{"formula": "wet-etch step in which HF in water breaks the Ga-P bond of the GaP cluster model Ga(OH)2(H2O)-PH2", "case": "3 more waters included explicitly, 1 mol dm⁻³ etchant, proceeds directly with no adduct", "xc": "ωB97M-V/C-PCM//B3LYP-D4", "remark": "this method missed its lab check; includes the metal's uptake of water; the metal may hold too few waters", "reactant-complex free energy at 25 °C, referenced to the free reactants [kJ/mol]": -18.3, "Gibbs free energy of the first transition state (H transfer) relative to the separated reactants at 25 °C [kJ/mol]": 41.4, "relative Gibbs free energy of the intermediate at 25 °C (bond not yet cleaved, nothing new on the metal centre apart from water, separated reactants = 0) [kJ/mol]": 0.6, "Gibbs energy of the second transition state relative to the separated reactants (Ga-F forms, Ga-P breaks and H transfer, 25 °C) [kJ/mol]": 29.0, "Gibbs energy ΔG of the post-reactive complex relative to the reactants at infinite separation (25 °C) [kJ/mol]": -36.7}
{"formula": "I-covered Ru(0001) at a coverage of 4.0 I atoms/nm², starting from the clean surface", "case": "surface unit cell of 0.76 nm²", "xc": "r2SCAN+rVV10", "avg. Bader charge of I(ads) (fcc hollow, bound to 3 Ru) [e]": -0.23, "⟨d(I–Ru)⟩ for added I with 3-fold Ru coordination in an fcc hollow [Å]": 2.736}
{"formula": "interstitial F at the Si-terminated CoSi2(111)/Ta-terminated WC-type TaN(0001) coincidence interface", "case": "energetically preferred interstitial site, solute coverage of one atom per 0.86 nm², surface unit cells matched 7:12, relative rotation 10.9°, -2.2% and -2.2% strain on TaN", "xc": "r²SCAN", "remark": "not checked against measurements; an idealized interface, with no sites tried inside the TaN", "segregation energy from its most stable form, which pushes one Co off its site into an interstice, in bulk CoSi2 (negative if bound) [eV]": -0.98}
{"formula": "bare Ge(001)-2×1", "case": "band of the umbrella of CH3 bonded to Si (one mode per cell) at the reacting site after the step SiH3CH3(g) → SiH2CH3* + H* (at the two atoms of one dimer (bare Ge and bare Ge)), 2.6 nm² supercell", "xc": "GGA-PBEsol", "remark": "not checked against measurements; the product may have lower forms; rough, from few k-points", "per-cell infrared absorption intensity summed over x and y in the surface plane [km/mol]": 2.0}
{"formula": "bare NiSi(010), in the setting Pnma, whose b is the shortest axis", "case": "C atom (bonded to 3 H and C; one of 6 alike) of intact adsorbed W(NtBu)2(NMe2)2, coverage 0.44 per nm²", "xc": "RPBE ΔSCF on r2SCAN+rVV10 geometries", "remark": "not checked against measurements; the thin slab distorts; the surface is metastable, as it has a lower form; partly dissociated, with a bond stretched by over 18%; a charge-transfer final state, so the main line may lie higher", "core-level C 1s binding-energy shift (relative to C bonded to 3 H and C in gaseous W(NtBu)2(NMe2)2, after adding the adsorbate-free surface's work function) [eV]": -0.10}
{"formula": "amorphous ZrO2", "case": "reaction Zr-O + CH3OH → Zr-OCH3 + H-O of one molecule with one Zr-O bond, at one 2.02 Å bond picked for a low transition state, with the attacked Zr bonded to 6 O, and the leaving O to 3 Zr at angles of 130° and 132° to the bond", "xc": "PBE0-D3(BJ) on r2SCAN+rVV10 geometries", "remark": "a learned potential made the glass; the attacked bond doesn't fully break", "computed HOMO–LUMO gap of the transition-state cell at Γ [eV]": 5.91, "computed supercell band gap at Γ in the product state [eV]": 5.90}
{"formula": "ordered Hf0.5Zr0.5O2", "sg": "Pc, No. 7", "case": "complex formed by a hydrogen interstitial defect and an aluminum dopant on a hafnium site (H_i–Al_Hf), polar orthorhombic phase, Hf and Zr in alternate (001) planes, charge -1, spin 1/2, about C1 symmetry, nucleus: Zr with 7 O at 2.06 to 2.48 Å, with the most spin", "xc": "HSE", "remark": "hardly checked against measurements for such a metal; this charge is never the stable one; much of the isotropic part may be the PAW potential's error; the isotropic part is numerically unsure by about 3 MHz; the orbital term is left out, and may be large; the isotropic part lacks core polarization", "smallest-magnitude principal value of the ⁹¹Zr hyperfine tensor [MHz]": 39.0, "intermediate-magnitude principal value of the ⁹¹Zr hyperfine tensor [MHz]": 84.6, "largest-magnitude principal value of the ⁹¹Zr hyperfine tensor [MHz]": 98.5}
{"formula": "bilayer of GaSe-type GaInS2 (S-In-Ga-S from the bottom) on SnSe2 sliding from AbC AbbA to AbC BccB stacking", "case": "stacking listed bottom to top, anions in uppercase, layers strained to a common in-plane lattice constant", "xc": "r2SCAN+rVV10", "remark": "not checked against measurements", "in-plane lattice constant [Å]": 3.759, "isotropic in-plane strain imposed on the SnSe2 layer [%]": -1.48, "biaxial strain of the GaSe-type GaInS2 (S-In-Ga-S from the bottom) layer [%]": 1.34, "magnitude of the electrostatic potential step across a lone GaSe-type GaInS2 layer on this lattice [V]": 0.342, "change in the electrostatic potential jump, upper minus lower vacuum [mV]": -1.4, "switchable 2D polarization (half the absolute change in out-of-plane dipole moment per unit area) [pC/m]": 0.006}